| Compound | Space group | Method | Remark | Alloy formation enthalpy from the P4/nmm parent compounds Nb2Se and Nb2S [meV atom⁻¹] |
|---|---|---|---|---|
| Nb4SeS | Imma | MS-PBEl | doubtful: it includes the strain energy of another functional's geometry | 1.658 |